Computed values

rev-vdW-DF2//r²SCAN+rVV10 predicts that the etch step (*O)2Si(OH)2 + HF(g) + HF(g) → (*O)2SiF(OH) + HF(g) + H2O(g) (HF replacing OH, with a second HF as the proton's relay) on α-quartz SiO2(0001) with 9.7 geminal silanols per nm² (1.44 nm² cell) (remark: r2SCAN+rVV10 missed its lab check on barriers) has an activation barrier (from the adsorbed state) of 0.66 eV, a transition-state energy (relative to the separated reactants) of -0.24 eV, a reverse barrier (from the adsorbed products) of 0.97 eV and an overall barrier (largest rise from any state to a later one, desorption included) of 1.15 eV.
r²SCAN+rVV10 predicts that the etch step (*Si)GeH2Cl → *SiCl + GeH2(g) (GeH2 leaving) on Si(111) with a full layer of H, one on each top Si atom (lateral cell area of 1.15 nm²) (remark: this method missed its lab check on barriers; the products lie above the transition state; the saddle covers only part of the step) has an activation barrier of 1.76 eV and an overall barrier (largest rise from any state to a later one, desorption included) of 2.01 eV.